DFT results

* m-ZrO2, O_i-Hf_Zr, charge -1, spin 1/2, about C1 symmetry, nucleus: Zr with 8 O at 2.06 to 2.37 Å, 2.35 Å from the atom with the most spin: DD-PBE0 on HSE06 geometries (remark: this charge is never the stable one; the isotropic part lacks core polarization) Zr-91 spin-dipolar hyperfine constant A_dip (A∥ = A_iso + 2A_dip) -0.39 MHz